{"formula": "hexagonal Nb2Ni3Si(10-10) surface", "sg": "P6_3/mmc", "case": "4.2 Å thin film", "xc": "DFT-PBEsol", "E_vac − EF [eV]": 4.21}
{"formula": "hexagonal Ni5Si(10-10) surface", "sg": "P-62m", "case": "3.7 Å thin film", "xc": "SevenNet-0 (machine-learned potential)", "surface energy σ [J m-2]": 1.91}
{"formula": "rhombohedral Ba3W2O9", "sg": "R-3c", "case": "substitutional selenium impurity at the tungsten site (Se_W), sublattice concentration 1/4", "xc": "AM05", "calculated largest Eg near the Fermi energy [eV]": 3.081, "calculated electronic gap between occupied and empty levels [eV]": 3.081}
{"formula": "rocksaline MgMoN2", "case": "substitutional platinum impurity at the magnesium site (Pt_Mg), sublattice concentration 1/8", "xc": "PET-OMat-S (machine-learned potential)", "energy of substitution [eV]": 6.16}
{"formula": "tetragonal ordered ZrCuGe0.5Si0.5P", "sg": "P-4m2", "case": "neutral zirconium interstitial (Zr_i), 32 atoms per supercell", "xc": "DFT-r2SCAN", "largest host-atom relaxation distance [Å]": 0.415}
{"formula": "triclinic Ga6AlSb7", "sg": "P1", "case": "substitutional silicon impurity at the gallium site (Si_Ga) (site 5 of 6), sublattice concentration 1/12", "xc": "DFT-HSE06", "remark": "doubtful: it includes the strain energy of another functional's geometry", "energy of substitution [eV]": 1.77}
{"formula": "rhombohedral SrRu2IrGa4", "sg": "R-3m", "case": "neutral iridium vacancy (V_Ir), 32-atom supercell, elemental reference states", "xc": "DFT-r2SCAN", "E_f [eV]": 0.90}
{"formula": "cubic BeTe (beryllium telluride)", "sg": "F-43m", "case": "substitutional iron impurity at the beryllium site (Fe_Be), sublattice concentration 1/16", "xc": "DFT-HSE06", "remark": "doubtful", "calculated largest Eg near the Fermi energy [eV]": 1.205, "experimental value": "undoped BeTe (F-43m): band gap = 2.8 eV"}